amorphous S-Ge-Si (21 at.% Ge and 18 at.% Si, balance S) / r²SCAN with HSE06's shift (remark: a learned potential made the glass; this method failed a lab check: Tauc gap, between like materials) / theoretical band gap energy by the Tauc method: 2.38 eV
amorphous hafnium silicon lanthanum titanium oxide (Hf0.54Si0.24La0.11Ti0.11O1.945) / r²SCAN with HSE06's shift (remark: a learned potential made the glass) / theoretical band gap energy by the Tauc method: 4.66 eV / real part of the refractive index at 633 nm: 1.949
amorphous hafnium aluminum magnesium oxide (Hf0.66Al0.23Mg0.11O1.775) / r²SCAN with HSE06's shift (remark: a learned potential made the glass) / theoretical band gap energy by the Tauc method: 5.57 eV / real part of the refractive index at 633 nm: 2.003
amorphous Sn76In24 oxide / r²SCAN with HSE06's shift (remark: a learned potential made the glass) / theoretical band gap energy by the Tauc method: 2.07 eV / real part of the refractive index at 633 nm: 2.131